## boundary diffusion of In in hcp Ru along the (10-12)[1-210] symmetric tilt boundary
r²SCAN results
remark: this method missed its lab check
migration barrier of the pair of substitutional In and a vacancy on Ru sites (along [1-210]): 2.68 eV
migration barrier of the pair of substitutional In and a vacancy on Ru sites (along [10-1-1]): 3.33 eV